{"compound": "AlB2-type ZrB₂", "system": "isolated Re impurity", "method": "r2SCAN meta-GGA", "enthalpy of dissolution per Re atom [eV]": 0.91, "rhenium solution energy E_sol at saturation [eV]": 2.29, "Re-induced volume change per dopant atom [Å3]": -6.5}
{"compound": "Hf5N2", "space_group": "C2/c", "system": "dilute Re solute", "method": "r2SCAN meta-GGA", "enthalpy of dissolution per Re atom [eV]": 1.15, "rhenium solution energy E_sol at saturation [eV]": 1.91, "Re-induced volume change per dopant atom [Å3]": -8.1}
{"compound": "ScHf₃N", "space_group": "Pmn2₁, #31", "system": "isolated Re impurity", "method": "r2SCAN meta-GGA", "enthalpy of dissolution per Re atom [eV]": 0.96, "rhenium solution energy E_sol at saturation [eV]": 1.84, "Re-induced volume change per dopant atom [Å3]": -10.1}